Simulation summary

## F4̄3m GaAs(100)/I4₁/a SrMoO₄(001) junction
r2SCAN+rVV10 with HSE06 band edges results
valence band lineup (GaAs measured from SrMoO₄): 4.31 eV
conduction band lineup (GaAs measured from SrMoO₄): 0.432 eV

## TaW in #227
r2SCAN meta-GGA results
crystal density: 18.07 g cm⁻³
formation energy with respect to competing phases: 39 meV atom⁻¹
atomisation energy per atom: 8.03 eV per atom
total density of states (TDOS) at E_F: 0.73 per eV per atom

## P2/c YTaO₄(001)/Pnma BaI₂(100) stack
r2SCAN+rVV10 results
W_sep: 0.726 J m-2
closest atomic contact across the interface: 2.73 Å
potential step due to the interface dipole: -0.727 eV

## Mn5Si3-type Y₅Si₃
r2SCAN meta-GGA results
bulk modulus K: 75 GPa

## Cmcm ZrSi(010)/Pmmn Ag₃Sn(001) stack
r2SCAN+rVV10 results
W_sep: 1.71 J m-2
closest atomic contact across the interface: 2.37 Å
contact potential difference: 0.178 eV

## Cmc2₁ Cs₂Se₃(010)/Fm3̄m NiO(100) stack
r2SCAN+rVV10 results
W_sep: 0.587 J m-2
closest atomic contact across the interface: 2.61 Å
potential step due to the interface dipole: -2.20 eV

## Sc₅GaTe₄ in #166
r2SCAN+rVV10 results
remark: the magnetic order is undecided
maximum on-site magnetic moment: 0.11 Bohr magnetons
saturation magnetization: 0.02 T
abs(P(E_F)): 3 %
energy gain of the FM state over the most stable alternative spin configuration: 3 meV per magnetic atom

## Fm3̄m Au(110)/P2₁3 ZrOS(110) stack
r2SCAN+rVV10 results
closest atomic contact across the interface: 2.43 Å
potential step due to the interface dipole: 0.195 eV

## P2₁ Te₂O₅(001)/P2₁/c HfO₂(101̄) stack
r2SCAN+rVV10 results
W_sep: 1.33 J m-2
closest atomic contact across the interface: 1.94 Å
potential step due to the interface dipole: 0.293 eV

## Fm3̄m Ag(100) on top of P4/nmm LaOBr(001)
r2SCAN+rVV10 with HSE06 band edges results
remark: this method failed a lab check: a barrier's change between two metals on one substrate
n-type SBH: 1.08 eV
p-type SBH: 3.94 eV

## I4/mmm Pt₂Si(100)/I4̄2m Zr₃GeO₈(103) stack
r2SCAN+rVV10 results
closest atomic contact across the interface: 1.68 Å
potential step due to the interface dipole: -0.190 eV

## Na(110) on top of NaTaO₃(120)
r2SCAN+rVV10 results
interlayer distance at the interface: 1.21 Å

## I-42m Cu2ZnGeSe4(001) on P63/mmc MoSe2(0001)
r2SCAN+rVV10 with HSE06 band edges results
valence band lineup (Cu₂ZnGeSe₄ measured from MoSe₂): 0.527 eV
conduction band lineup (Cu₂ZnGeSe₄ measured from MoSe₂): -0.0790 eV

## TiAl(101) on ZrO2(100) (polar orthorhombic hafnia structure)
r2SCAN+rVV10 with HSE06 band edges results
n-type SBH: 1.12 eV

## F-43m InSb(110) on Fd-3m Si(100), fit 2
r2SCAN+rVV10 results
W_sep: 1.55 J m-2
closest atomic contact across the interface: 2.54 Å
potential step due to the interface dipole: -0.658 eV

## amorphous HfSiO₄/LuRu interface
r2SCAN meta-GGA results
remark: a learned potential made the glass; this method failed a lab check: effective work function on HfO₂
EWF: 3.82 eV

## P3̄m1 MgAl₂C₂(0001)/I4̄2d CuInSe₂(101) junction
r2SCAN+rVV10 with HSE06 band edges results
valence band lineup (MgAl₂C₂ measured from CuInSe₂): 0.0172 eV
conduction band lineup (MgAl₂C₂ measured from CuInSe₂): 1.80 eV

## PrOs2Si2 in I4/mmm, (001) surface
r2SCAN meta-GGA results
γ_surf: 1.54 J m-2

## orthorhombic ZnAs
HSE06 hybrid DFT results
minimum vertical separation between the two lowest conduction bands near the CBM (HSE06, up to 5 eV): 0.29 eV

## Pb0.5Ca0.5HfO3/SrHf0.25Zr0.75O3 heterojunction, pseudomorphic on Pb0.5Ca0.5HfO3(001)
a dielectric-dependent hybrid + SOC results
valence band lineup (Pb0.5Ca0.5HfO3 measured from SrHf0.25Zr0.75O3): 1.47 eV
calculated band gap E_g of Pb0.5Ca0.5HfO3: 4.39 eV
calculated band gap E_g of SrHf0.25Zr0.75O3: 6.01 eV

## P3₂21 SiO₂(011̄1)/Cmcm InBr(010) junction
r2SCAN+rVV10 with HSE06 band edges results
valence band lineup (SiO₂ measured from InBr): -3.97 eV
conduction band lineup (SiO₂ measured from InBr): 2.59 eV

## IrSi/InGaP₂(001) stack
r2SCAN meta-GGA results
interface energy per unit area: 1.22 J m-2

## MoSe2 on CdPSe3
r2SCAN+rVV10 results
interfacial binding energy (E_b): 14.8 meV Å⁻²
van der Waals gap: 3.55 Å
interface dipole barrier: 0.0333 eV

## P6₃/mmc Hf(101̄0) on top of P2/c MgWO₄(010)
r2SCAN+rVV10 with HSE06 band edges results
remark: this method failed a lab check: a barrier's change between two metals on one substrate
n-type SBH: 0.325 eV
p-type SBH: 4.49 eV

## P4/nmm NdSF(001)/Fm3̄m CaS(100) stack, coincidence cell 2
r2SCAN+rVV10 results
W_sep: 0.333 J m-2
closest atomic contact across the interface: 3.17 Å
potential step due to the interface dipole: 0.247 eV

## P63/mmc WSe2(0001) on P42/mnm FeGa3(111)
r2SCAN+rVV10 results
W_sep: 0.565 J m-2
closest atomic contact across the interface: 2.55 Å
potential step due to the interface dipole: -0.0111 eV

## ZrC(100)/monolayer SnS₂ contact
r2SCAN+rVV10 results
remark: the sheet didn't stay whole
unrelaxed work of separation W_sep: 1.03 J m-2
equilibrium interlayer distance d_eq: 2.73 Å
WF of the contact: 4.05 eV
ΔE_vac on adding the sheet: 1.07 eV

## Im-3m Li(110) on Fd-3m YRh2(110)
r2SCAN+rVV10 results
W_sep: 2.30 J m-2
closest atomic contact across the interface: 2.35 Å
contact potential difference: -0.976 eV

## Fm-3m Cu(100) on I4/mmm Ca4As2O(101), fit 3
r2SCAN+rVV10 results
closest atomic contact across the interface: 2.52 Å
potential step due to the interface dipole: 2.57 eV

## Fm3̄m Co(111)/R3̄m GeSb₂Te₄(0001) stack
r2SCAN+rVV10 results
remark: this method failed a lab check: work of separation
W_sep: 1.35 J m-2

## Fm3̄m NiSi₂(111)/Pc Ag₂ZnSiS₄(010) stack
r2SCAN+rVV10 results
closest atomic contact across the interface: 2.29 Å
potential step due to the interface dipole: 0.122 eV

## P63mc CdSe(11-20) on R-3m RbLuO2(10-14)
r2SCAN+rVV10 results
W_sep: 0.573 J m-2
closest atomic contact across the interface: 2.20 Å
potential step due to the interface dipole: 1.77 eV